Computed values

crystal & space group & method & superconducting critical temperature Tc at μ* = 0.10 without 4f magnetic moments [K] & superconducting critical temperature Tc at μ* = 0.16 without 4f magnetic moments [K] \\
\hline
SmNiSi2 & No. 63 & r²SCAN & 0.74 & 0.00 \\
DyCuAl & P-62m & r²SCAN & 0.99 & 0.21 \\